Ag2Br6Cr (R-3), 2D sheet, number of layers: 1; HSE06; highest spin magnetic moment among all atomic sites 3.068 Bohr magnetons
As4ReRh3 (Pm); PBEsol; volume per atom 15.4 A^3/atom
A15 IrTi3; v2-sregTM; DOS near E_F (about ±0.4 eV) 1.311 states/eV per atom
AsPd3 (P1); r2SCAN+SOC; DOS near E_F (about ±0.4 eV) 0.412 states/eV per atom
TaMo3Ge4Si4 (Pm), Ga substituting for Si (next to 3 Ge, 3 Mo, 2 Si and 2 Ta), 1 in 8; r²SCAN; energy of substitution 0.78 eV
delafossite AgGaO2 (R-3m); DSH; calculated widest band gap in the vicinity of the Fermi level 2.496 eV; calculated electronic gap between occupied and empty levels 2.496 eV; vs experimental value: band gap = 2.4 eV (α)
Ba2LaRh(101) (P4/nmm), slab thickness = 8.0 Å; SOGGA (remark: doubtful: it includes the strain energy of another functional's geometry); γ_surf 0.61 J/m^2
IrNiScY(110) (F-43m), slab thickness = 4.6 Å; r²SCAN; γ_surf 1.24 J/m^2
Br5Ca4P (C2/m), antimony-on-phosphorus substitution, site fraction 1/4; HSE06; unit-cell parameter a 18.42 Å; lattice parameter b 4.269 Å; lattice parameter c 8.418 Å; average of the 6 shortest interatomic distances from the doping site 3.026 Å; atomic volume change ΔΩ/Ω_0 2.502 %
F8Ni2Pt (C2/m); r²SCAN (remark: not the ground state); ΔE_f -1.88 eV/atom
W2Mo3S10 (Cm), sheet, 1 layer; r2SCAN+D3(BJ); mean nearest-neighbour distance 2.402 Å; height difference Δz between the highest and lowest atoms 3.120 Å; unit-cell parameter a 3.172 Å; lattice parameter b 27.47 Å
F5Pd2 (P-1), neutral missing fluorine atom (site 3 of 5), F-rich environment, 28 atoms per supercell; SevenNet-l3i5 (machine-learned potential); E_f 2.02 eV